Tl$_3$Cr$_2$PuS$_6$ [C2/m, #12] | r2SCAN meta-GGA | magnetization 0.47 T | P(E$_F$) 100 %
MnPuF$_6$·3H$_2$O [Cc, #9] | r2SCAN+U | magnetization 0.62 T
CaLaAu [P$\bar{6}$2m, #189] | r2SCAN meta-GGA | magnetization 0.031 T | P(E$_F$) 13 %
Rb2UCl4F2 [C2/m] | r2SCAN+U | magnetization 0.094 T
Fe$_4$NiRh$_5$ [P4/mmm, #123] | r2SCAN meta-GGA | magnetization 1.72 T | P(E$_F$) -66 %
NaLi$_2$Np$_3$S$_6$ [C2/m, #12] | r2SCAN meta-GGA | magnetization 0.52 T
BaPaMoO$_6$ [P$\bar{3}$1c, #163] | r2SCAN meta-GGA | magnetization 0.076 T
Ba$_2$CeInSe$_5$ [Cmc2$_1$, #36] | r2SCAN+rVV10 | magnetization 0.042 T
Ni$_3$Pt$_{13}$ [Amm2, #38] | r2SCAN meta-GGA | magnetization 0.34 T | P(E$_F$) -41 %
Fr$_2$NaHgF$_6$ [Fm$\bar{3}$m, #225] | r2SCAN meta-GGA | magnetization 0.062 T | P(E$_F$) -100 %
Mn$_2$CrGa [P4/mmm, #123] | r2SCAN meta-GGA | magnetization 0.76 T | P(E$_F$) -3 %
Cr3Ni12Ga [P4/mmm] | r2SCAN meta-GGA | magnetization 0.38 T | P(E$_F$) 84 %
Sr$_3$Ce$_2$PaN$_6$ [C2/m, #12] | r2SCAN meta-GGA | magnetization 0.056 T | P(E$_F$) 99 %
Cu2AlBr6 [Ibam] | r2SCAN+rVV10 | magnetization 0.045 T | P(E$_F$) -100 %
ScFeAl [Amm2] | r2SCAN meta-GGA | magnetization 0.41 T | P(E$_F$) -16 %
ScFe4B [P6/mmm] | r2SCAN meta-GGA | magnetization 1.30 T | P(E$_F$) -10 %
Na$_4$MnCr$_3$Se$_8$ [R$\bar{3}$m, #166] | r2SCAN meta-GGA | magnetization 0.45 T | P(E$_F$) 100 %
Ag$_2$Pd$_3$O$_8$ [C2/m, #12] | r2SCAN meta-GGA | magnetization 0.014 T | P(E$_F$) -11 %
RbMnP$_2$S$_7$ [C2, #5] | r2SCAN+rVV10 | magnetization 0.18 T | P(E$_F$) 100 %
CuNiO$_2$ [P6$_3$/mmc, #194] | r2SCAN+U | magnetization 0.28 T | P(E$_F$) 100 %
La7Y2 [P-62m] | r2SCAN meta-GGA | magnetization 0.007 T | P(E$_F$) 0.0 %
TaMn$_2$Ni$_9$ [P4/mmm, #123] | r2SCAN meta-GGA | magnetization 0.95 T | P(E$_F$) -25 %
Mn$_2$TaGa [P4/mmm, #123] | r2SCAN meta-GGA | magnetization 0.85 T | P(E$_F$) 42 %
W$_3$Mo$_2$Cr [Cmmm, #65] | r2SCAN meta-GGA | magnetization 0.023 T | P(E$_F$) -1 %
K$_3$Na$_3$ScBr$_8$ [R$\bar{3}$m, #166] | r2SCAN+rVV10 | magnetization 0.025 T
Co2PuI8 [P-1] | r2SCAN+U+rVV10 | magnetization 0.27 T | P(E$_F$) 100 %
Li$_3$CeU$_2$S$_6$ [C2/m, #12] | r2SCAN meta-GGA | magnetization 0.31 T | P(E$_F$) 100 %
Tl$_2$Pu$_3$TeO$_{12}$ [P$\bar{1}$, #2] | r2SCAN+U | magnetization 0.27 T
GdU$_4$N$_4$S$_5$ [I4/mmm, #139] | r2SCAN meta-GGA | magnetization 0.098 T | P(E$_F$) -98 %
V3Fe8Al [P3m1] | r2SCAN meta-GGA | magnetization 0.88 T | P(E$_F$) -50 %
FeNi$_9$Sn$_2$ [P4/mmm, #123] | r2SCAN meta-GGA | magnetization 0.50 T | P(E$_F$) -46 %
La$_2$AgSn [Fm$\bar{3}$m, #225] | r2SCAN meta-GGA | magnetization 0.094 T | P(E$_F$) 28 %